gallium antimonide in Pa-3 | rev-vdW-DF2 (remark: doubtful: it includes the strain energy of another functional's geometry) | formation energy: -0.04 eV per atom; vs measured: GaSb (zincblende, F-43m): formation enthalpy -44 kJ/mol (298 K)
Al4P3As in Amm2, +2.4% uniaxial strain along [010] | r2SCAN meta-GGA | lattice constant a: 3.909 Å | lattice constant b: 8.005 Å | lattice constant c: 10.92 Å | density: 2.680 g/cm³ | mean distance to the nearest neighbour: 2.390 Å | shortest distance from P to its first shell of neighbours: 2.382 Å
TiTaNi3Al3 in R3m | PET-OMat-S (machine-learned potential) | volume: 13.8 Å³ per atom
HfV2N3 in P-3m1 | r2SCAN meta-GGA (remark: doubtful: it includes the strain energy of another functional's geometry) | formation energy: -1.39 eV per atom